Crystal & Space group & Theory & Result & experiment \\
\hline
Cu$_2$Ag$_2$Cl$_5$ & P2$_1$/m & r²SCAN+rVV10 shifted to the HSE06 gap & static index of refraction (electronic only) 2.42; electronic dielectric constant 5.85; n at 589 nm 2.47; Δn (long-wavelength limit) 0.877; Δn at 589 nm 1.231; direct absorption onset at α = 1 μm⁻¹ 1.40 eV & - \\
Tl2TbHoSe4 & P2/m & r²SCAN+rVV10 shifted to the HSE06 gap & static index of refraction (electronic only) 2.73; electronic dielectric constant 7.46; n at 589 nm 2.98; Δn (long-wavelength limit) 0.094; Δn at 589 nm 0.121; direct absorption onset at α = 1 μm⁻¹ 2.90 eV & - \\
BeLiSb & P6$_3$mc & r²SCAN shifted to the HSE06 gap & static index of refraction (electronic only) 3.36; electronic dielectric constant 11.3; n at 589 nm 3.92; Δn (long-wavelength limit) 0.092; Δn at 589 nm 0.224; direct absorption onset at α = 1 μm⁻¹ 1.90 eV & - \\
pyrite-type GeN$_2$ & Pa$\bar{3}$ & r²SCAN shifted to the HSE06 gap & static index of refraction (electronic only) 2.46; electronic dielectric constant 6.03; n at 589 nm 2.52; Abbe's number 33; direct absorption onset at α = 1 μm⁻¹ 4.41 eV; calculated absorption onset energy minus bandgap 0.55 eV & - \\
CeLiTeSe & R3m & r²SCAN+rVV10 shifted to the HSE06 gap & static index of refraction (electronic only) 2.45; electronic dielectric constant 6.00; n at 589 nm 2.61; Δn (long-wavelength limit) 0.085; Δn at 589 nm 0.110; direct absorption onset at α = 1 μm⁻¹ 2.37 eV & - \\
TiAlMgS$_4$ & Imma & r²SCAN shifted to the HSE06 gap & static index of refraction (electronic only) 2.40; electronic dielectric constant 5.77; n at 589 nm 2.62; Δn (long-wavelength limit) 0.062; Δn at 589 nm 0.172; direct absorption onset at α = 1 μm⁻¹ 1.84 eV & - \\
Y3AgSiSe7 & P63 & r²SCAN shifted to the HSE06 gap & static index of refraction (electronic only) 2.77; electronic dielectric constant 7.69; n at 589 nm 3.01; Δn (long-wavelength limit) 0.043; Δn at 589 nm 0.070; direct absorption onset at α = 1 μm⁻¹ 2.87 eV & - \\
Th2N2Te & I4/mmm & r²SCAN shifted to the HSE06 gap & static index of refraction (electronic only) 2.86; electronic dielectric constant 8.16; n at 589 nm 3.12; Δn (long-wavelength limit) 0.169; Δn at 589 nm 0.273; direct absorption onset at α = 1 μm⁻¹ 2.45 eV & - \\
C$_{24}$H$_{34}$N$_2$O$_{10}$ & P$\bar{1}$ & r²SCAN+rVV10 shifted to the HSE06 gap & static index of refraction (electronic only) 1.66; electronic dielectric constant 2.77; n at 589 nm 1.70; Δn (long-wavelength limit) 0.180; Δn at 589 nm 0.219; Abbe's number 24 & - \\
MoBi$_2$O$_6$ & Pbca & r²SCAN shifted to the HSE06 gap & static index of refraction (electronic only) 2.75; electronic dielectric constant 7.57; n at 589 nm 3.12; Δn (long-wavelength limit) 0.073; Δn at 589 nm 0.353; direct absorption onset at α = 1 μm⁻¹ 1.24 eV & - \\
CsP$_5$ & Pmc2$_1$ & r²SCAN+rVV10 shifted to the HSE06 gap & static index of refraction (electronic only) 2.67; electronic dielectric constant 7.12; n at 589 nm 3.11; Δn (long-wavelength limit) 0.284; Δn at 589 nm 0.763; direct absorption onset at α = 1 μm⁻¹ 2.13 eV & - \\
Cs$_3$Sn$_2$S$_2$O$_8$Cl$_3$ & C2/m & r²SCAN shifted to the HSE06 gap & static index of refraction (electronic only) 1.72; electronic dielectric constant 2.97; n at 589 nm 1.76; Δn (long-wavelength limit) 0.037; Δn at 589 nm 0.050; Abbe's number 27 & - \\
C2H7AgN6O & P21/c & r²SCAN+rVV10 shifted to the HSE06 gap & static index of refraction (electronic only) 1.76; electronic dielectric constant 3.11; n at 589 nm 1.80; Δn (long-wavelength limit) 0.223; Δn at 589 nm 0.238; Abbe's number 35 & - \\
C$_6$H$_7$N$_5$O$_4$S & P$\bar{1}$ & r²SCAN+rVV10 shifted to the HSE06 gap & static index of refraction (electronic only) 1.73; electronic dielectric constant 2.98; n at 589 nm 1.76; Δn (long-wavelength limit) 0.382; Δn at 589 nm 0.426; Abbe's number 27 & - \\
NaN$_4$H$_{12}$B & Cc & r²SCAN shifted to the HSE06 gap & static index of refraction (electronic only) 1.52; electronic dielectric constant 2.32; n at 589 nm 1.54; Δn (long-wavelength limit) 0.021; Δn at 589 nm 0.021; Abbe's number 56 & - \\
Ni(NO$_3$)$_2$·4H$_2$O & P$\bar{1}$ & r²SCAN+U+rVV10 shifted to the HSE06 gap & static index of refraction (electronic only) 1.61; electronic dielectric constant 2.58; n at 589 nm 1.63; Δn (long-wavelength limit) 0.246; Δn at 589 nm 0.264; Abbe's number 45 & - \\
IrRbTe$_2$ & R$\bar{3}$m & r²SCAN shifted to the HSE06 gap + SOC & static index of refraction (electronic only) 3.22; electronic dielectric constant 10.4; n at 589 nm 4.04; Δn (long-wavelength limit) 0.598; Δn at 589 nm 1.648; direct absorption onset at α = 1 μm⁻¹ 1.52 eV & - \\
Gd$_4$Te$_3$Se$_4$ & C2/m & r²SCAN+rVV10 shifted to the HSE06 gap & static index of refraction (electronic only) 2.79; electronic dielectric constant 7.76; n at 589 nm 3.21; Δn (long-wavelength limit) 0.167; Δn at 589 nm 0.367; direct absorption onset at α = 1 μm⁻¹ 2.26 eV & - \\
germanium(IV) sulfate (Ge(SO$_4$)$_2$) & R3 & r²SCAN shifted to the HSE06 gap & static index of refraction (electronic only) 1.66; electronic dielectric constant 2.77; n at 589 nm 1.68; Δn (long-wavelength limit) 0.019; Δn at 589 nm 0.020; Abbe's number 61 & - \\
Rb6Be8O11 & P-1 & r²SCAN shifted to the HSE06 gap & static index of refraction (electronic only) 1.60; electronic dielectric constant 2.57; n at 589 nm 1.62; Δn (long-wavelength limit) 0.022; Δn at 589 nm 0.024; Abbe's number 52 & - \\
Ba$_6$ThO$_8$ & Fm$\bar{3}$m & r²SCAN shifted to the HSE06 gap & static index of refraction (electronic only) 1.86; electronic dielectric constant 3.45; n at 589 nm 1.89; Abbe's number 33; direct absorption onset at α = 1 μm⁻¹ 4.34 eV; calculated absorption onset energy minus bandgap 0.25 eV & - \\
NbRb$_3$F$_7$ & Cm & r²SCAN shifted to the HSE06 gap & static index of refraction (electronic only) 1.45; electronic dielectric constant 2.12; n at 589 nm 1.47; Δn (long-wavelength limit) 0.007; Δn at 589 nm 0.011; direct absorption onset at α = 1 μm⁻¹ 4.66 eV & - \\
antifluorite lithium selenide & - & r²SCAN shifted to the HSE06 gap & static index of refraction (electronic only) 2.03; electronic dielectric constant 4.13; n at 589 nm 2.10; Abbe's number 21; direct absorption onset at α = 1 μm⁻¹ 4.41 eV; calculated absorption onset energy minus bandgap 0.59 eV & - \\
SnBi$_2$Se$_4$ & Cmcm & r²SCAN+rVV10 shifted to the HSE06 gap & static index of refraction (electronic only) 4.32; electronic dielectric constant 18.6; n at 589 nm 5.70; Δn (long-wavelength limit) 0.744; Δn at 589 nm 1.285; direct absorption onset at α = 1 μm⁻¹ 1.42 eV & - \\
BiPb$_2$RbCl$_8$ & P2/m & r²SCAN+rVV10 shifted to the HSE06 gap & static index of refraction (electronic only) 1.96; electronic dielectric constant 3.83; n at 589 nm 2.03; Δn (long-wavelength limit) 0.070; Δn at 589 nm 0.082; Abbe's number 17 & - \\
CrKRb$_2$I$_6$ & R$\bar{3}$ & r²SCAN+U+rVV10 shifted to the HSE06 gap & static index of refraction (electronic only) 2.00; electronic dielectric constant 3.99; n at 589 nm 2.29; Δn (long-wavelength limit) 0.009; Δn at 589 nm 0.061; direct absorption onset at α = 1 μm⁻¹ 2.22 eV & - \\
Cs2NaLaCl6 & C2/m & r²SCAN+rVV10 shifted to the HSE06 gap & static index of refraction (electronic only) 1.65; electronic dielectric constant 2.73; n at 589 nm 1.67; Δn (long-wavelength limit) 0.005; Δn at 589 nm 0.005; Abbe's number 46 & - \\
C15H23NO5 & P1 & r²SCAN+rVV10 shifted to the HSE06 gap & static index of refraction (electronic only) 1.73; electronic dielectric constant 3.00; n at 589 nm 1.82; Δn (long-wavelength limit) 0.429; Δn at 589 nm 0.617; direct absorption onset at α = 1 μm⁻¹ 3.21 eV & - \\
gadolinium(III) iodide (GdI$_3$) & C2/m & r²SCAN+rVV10 shifted to the HSE06 gap & static index of refraction (electronic only) 2.05; electronic dielectric constant 4.21; n at 589 nm 2.13; Δn (long-wavelength limit) 0.032; Δn at 589 nm 0.042; Abbe's number 17 & - \\
Na$_2$Mn(SO$_4$)$_2$·2H$_2$O & P2$_1$/c & r²SCAN+U shifted to the HSE06 gap & static index of refraction (electronic only) 1.57; electronic dielectric constant 2.47; n at 589 nm 1.58; Δn (long-wavelength limit) 0.029; Δn at 589 nm 0.029; Abbe's number 78 & refractive index = 1.531 (at 589 nm, least principal value) \\
Ti$_2$FeKO$_6$ & C2/c & r²SCAN+U shifted to the HSE06 gap & static index of refraction (electronic only) 1.90; electronic dielectric constant 3.62; n at 589 nm 1.96; Δn (long-wavelength limit) 0.072; Δn at 589 nm 0.084; Abbe's number 22 & - \\
HgC4N2H4Br2 & Imma & r²SCAN+rVV10 shifted to the HSE06 gap & static index of refraction (electronic only) 1.96; electronic dielectric constant 3.84; n at 589 nm 2.03; Δn (long-wavelength limit) 0.223; Δn at 589 nm 0.247; Abbe's number 17 & - \\